First-principles data

Within r2SCAN meta-GGA, a (010)-oriented surface of iridium monosilicide (IrSi) [P21/c, No. 14] (t_film = 20.5 Å) is found to have a specific surface energy of 2.21 J/m².
Within HSE06 hybrid DFT, InGa3PSb3 [Amm2] is found to have a computed largest spacing between adjacent energy levels near the Fermi level of 0.595 eV and a computed electronic gap between occupied and empty levels of 0.595 eV.
Within r2SCAN meta-GGA, Zn at the Co position (site 1 of 2) in Mn4RuCo3 [Pmmm, No. 47] (1/12 substitution) is found to have an energy of substitution of -0.03 eV.
Within rVV10, Al at the In position in InGeTe [R-3m, No. 166] (1/8 substitution) is found to have an energy of substitution of -0.33 eV.
A (100)-oriented surface of CaMgPt2Al [I-4m2, No. 119] (t_film = 12.3 Å) was studied in DFT-LDA, where its N(E) within ~0.2 eV of EF equals 0.399 states/eV per atom.
Ga2Al2N3P [Cmm2, No. 35] was studied in evGW@r2SCAN, where its computed band-gap energy equals 1.17 eV.
Within HISS, a freestanding sheet of CoFCl is found to have a CBM depth below vacuum of 3.67 eV.
The neutral H interstitial in Ba6GaSb2 [P31m, No. 157] (supercell size: 27 atoms) was studied in r2SCAN meta-GGA, where its N(E) within ~0.4 eV of EF equals 0.756 states/eV per atom.